{"compound": "wurtzite ZnO", "space_group": "P6_3mc, hexagonal", "system": "Zn-site vacancy next to Ag at the Zn position, charge +1, spin 1, about C1 symmetry, nucleus: Ag with 4 O at 1.89 to 2.25 Å, part of the defect, 4.67 Å from the atom with the most spin", "method": "DD-PBE0 on HSE06 geometries", "remark": "transition-metal guests' couplings missed their lab check; the ground state is unsure", "isotropic component of the silver-107 hyperfine tensor [MHz]": 2.32, "anisotropic ¹⁰⁷Ag hyperfine constant b (A∥ = a + 2b) [MHz]": -6.56}